Computed values

Ni3Ag (space group #25) was studied in DFT-HSE06, where its near-Fermi-level density of states (DOS, window half-width ≈ 0.2 eV) equals 0.396 states/eV per atom, its spin polarization near EF equals -44.13 % and its highest spin moment of any atom equals 0.971 Bohr magnetons.
Within DFT (LDA), PdO2F5 (space group #1) (P = 1 GPa) is found to have a near-Fermi-level density of states (DOS, window half-width ≈ 0.2 eV) of 0.617 states/eV per atom.
Within DFT-r2SCAN, Rh (rhodium) ((110) plane strained biaxially by +2%) is found to have a near-Fermi-level density of states (DOS, window half-width ≈ 0.2 eV) of 1.342 states/eV per atom, a Fermi velocity averaged over the Fermi surface of 5.961 10⁵ m/s, a strain energy per atom of 19.67 meV atom⁻¹ and an average in-plane stress (σxx + σyy)/2 (tensile > 0) of 10.86 GPa.
Within DFT (LDA), BaAuZn2Pb (space group #107) is found to have a near-Fermi-level density of states (DOS, window half-width ≈ 0.2 eV) of 0.424 states/eV per atom.
Ni3AgSb2Bi (space group #8) (uniaxial [001] strain of -1.5%) was studied in DFT-r2SCAN, where its near-Fermi-level density of states (DOS, window half-width ≈ 0.2 eV) equals 0.406 states/eV per atom, its strain energy per atom equals 1.378 meV atom⁻¹ and its uniaxial stress σ (positive in tension) equals -1.659 GPa.
HgCd2SnS4 (space group #65) was studied in DFT (LDA), where its near-Fermi-level density of states (DOS, window half-width ≈ 0.2 eV) equals 0.232 states/eV per atom.
Within SG4, L21 Ni2CuSn ((111) plane strained biaxially by -1%) is found to have a near-Fermi-level density of states (DOS, window half-width ≈ 0.2 eV) of 0.531 states/eV per atom, a Fermi velocity averaged over the Fermi surface of 6.252 10⁵ m/s, a strain energy per atom of 2.819 meV atom⁻¹ and an average in-plane stress (σxx + σyy)/2 (tensile > 0) of -3.469 GPa.
Y2Sc2O (space group #123) (P = 6 GPa) was studied in LAK, where its near-Fermi-level density of states (DOS, window half-width ≈ 0.2 eV) equals 0.909 states/eV per atom.
La2Pd2In (space group P4/mbm) was studied in r²SCAN+SOC, where its near-Fermi-level density of states (DOS, window half-width ≈ 0.2 eV) equals 0.533 states/eV per atom.
Ir2AlGa (space group #225) was studied in DFT-r2SCAN (remark: doubtful: the average over energy may be far from the value at the Fermi level itself, and can even change the other way), where its near-Fermi-level density of states (DOS, window half-width ≈ 0.2 eV) equals 0.391 states/eV per atom and its Fermi velocity averaged over the Fermi surface equals 3.673 10⁵ m/s.
Within revTPSS, Sn2Si2CGe3 (space group #35) (sheared by +3% between the [001] and [010] axes) is found to have a near-Fermi-level density of states (DOS, window half-width ≈ 0.2 eV) of 0.173 states/eV per atom.
Cu2AsCl (space group #156) was studied in DFT-PBEsol, where its near-Fermi-level density of states (DOS, window half-width ≈ 0.2 eV) equals 0.386 states/eV per atom and its Fermi velocity averaged over the Fermi surface equals 4.838 10⁵ m/s.
Within DFT-r2SCAN, Fe2AlS2 (space group #139) is found to have a near-Fermi-level density of states (DOS, window half-width ≈ 0.2 eV) of 0.298 states/eV per atom.
Within DFT-HSE06, KHg4Bi3 (space group P4/mmm) is found to have a near-Fermi-level density of states (DOS, window half-width ≈ 0.2 eV) of 0.296 states/eV per atom.
Mo2AlN (space group #194) was studied in mBEEF, where its near-Fermi-level density of states (DOS, window half-width ≈ 0.2 eV) equals 0.655 states/eV per atom.
Within DFT-r2SCAN, ZrNi3Ge2Si2 (space group #6) (sheared by +3.6% between the [010] and [100] axes) is found to have a near-Fermi-level density of states (DOS, window half-width ≈ 0.2 eV) of 0.367 states/eV per atom, a strain energy per atom of 3.467 meV atom⁻¹ and a τ of 2.150 GPa.
Nb3W5 (space group Im-3m) (-2.4% biaxial strain in the (001) plane) was studied in DFT-HSE06, where its near-Fermi-level density of states (DOS, window half-width ≈ 0.2 eV) equals 0.391 states/eV per atom, its strain energy per atom equals 27.06 meV atom⁻¹ and its average in-plane stress (σxx + σyy)/2 (tensile > 0) equals -11.97 GPa.
Within TM, TaPt6Sn (space group P4/mmm) (on the lattice of TaPt6Ga) is found to have a near-Fermi-level density of states (DOS, window half-width ≈ 0.2 eV) of 0.506 states/eV per atom.
Hf2PtSi2 (space group #12) (lattice fixed to that of Hf2NiSi2) was studied in DFT-PBEsol, where its near-Fermi-level density of states (DOS, window half-width ≈ 0.2 eV) equals 0.461 states/eV per atom, its Voigt–Reuss–Hill shear modulus equals 75.80 GPa, its E_Hill equals 204.9 GPa, its polycrystalline Poisson's ratio ν (Hill average) equals 0.352, its polycrystalline longitudinal elastic wave velocity vl equals 5.003 km/s and its aggregate shear-wave velocity VS equals 2.393 km/s.
InCuBi2O2S2 (space group #115) (lattice fixed to that of LiCuBi2O2S2) was studied in rev-vdW-DF2, where its near-Fermi-level density of states (DOS, window half-width ≈ 0.2 eV) equals 0.333 states/eV per atom.
A15 Mo3Ge (space group #223) was studied in PBEsol+SOC (remark: doubtful), where its near-Fermi-level density of states (DOS, window half-width ≈ 0.2 eV) equals 0.439 states/eV per atom.
Within DFT-PBEsol, PtAu4Ag4 (space group #139) is found to have a near-Fermi-level density of states (DOS, window half-width ≈ 0.2 eV) of 0.286 states/eV per atom.
Within HLE17, PbCd2SeTe2 (space group #139) (lattice fixed to that of PbGe2SeTe2) is found to have a near-Fermi-level density of states (DOS, window half-width ≈ 0.2 eV) of 0.183 states/eV per atom.
Y2Au4In3 (space group #164) was studied in HSEsol, where its near-Fermi-level density of states (DOS, window half-width ≈ 0.2 eV) equals 0.287 states/eV per atom.
CaIn2Pb (space group #123) was studied in sX-LDA, where its near-Fermi-level density of states (DOS, window half-width ≈ 0.2 eV) equals 0.408 states/eV per atom and its Fermi velocity averaged over the Fermi surface equals 7.969 10⁵ m/s.
Within DFT-PBEsol, TaMnGa (space group #107) is found to have a near-Fermi-level density of states (DOS, window half-width ≈ 0.2 eV) of 0.921 states/eV per atom, a Fermi velocity averaged over the Fermi surface of 2.027 10⁵ m/s, a spin polarization near EF of 9.59 %, a Voigt–Reuss–Hill shear modulus of 48.39 GPa, an E_Hill of 132.5 GPa and a single-crystal elastic constant C11 of 231.0 GPa.
TiSb3P (space group Pm) (+3% uniaxial strain along [010], other dimensions held) was studied in optPBE-vdW, where its near-Fermi-level density of states (DOS, window half-width ≈ 0.2 eV) equals 0.715 states/eV per atom and its uniaxial stress σ (positive in tension) equals 2.176 GPa.
HfVS3Te (space group #156) was studied in TM, where its near-Fermi-level density of states (DOS, window half-width ≈ 0.2 eV) equals 0.487 states/eV per atom, its spin polarization near EF equals 73.56 % and its highest spin moment of any atom equals 1.299 Bohr magnetons.
Within PBEsol+SOC, CeCu2Sn2 (space group I4/mmm) is found to have a near-Fermi-level density of states (DOS, window half-width ≈ 0.2 eV) of 2.120 states/eV per atom, a highest spin moment of any atom of 0.641 Bohr magnetons and a largest single-atom μ_orb (magnitude) of 0.786 Bohr magnetons.
Within DFT-PBEsol, FePdS2 (space group #187) (uniaxial [0001] strain of -2%) is found to have a near-Fermi-level density of states (DOS, window half-width ≈ 0.2 eV) of 0.857 states/eV per atom, a Fermi velocity averaged over the Fermi surface of 2.489 10⁵ m/s, an orbital part of the moment on the most strongly magnetic element of 0.044 Bohr magnetons and a strain energy per atom of 6.482 meV atom⁻¹.
Within DFT-PBEsol, Ta4Re3 (space group #139) is found to have a near-Fermi-level density of states (DOS, window half-width ≈ 0.2 eV) of 0.214 states/eV per atom.
Within DFT-r2SCAN, WCoRu3 (space group Cm) is found to have a near-Fermi-level density of states (DOS, window half-width ≈ 0.2 eV) of 0.940 states/eV per atom.